DFT results

MACE-MPA-0+D3(BJ) (machine-learned potential) gives BiSb3P4Se4 (P1, triclinic) an average volume per atom of 25.8 Å3/atom. PBEsol gives ScAuHg (P4/mmm, tetragonal) a ΔEf of -0.61 eV atom⁻¹.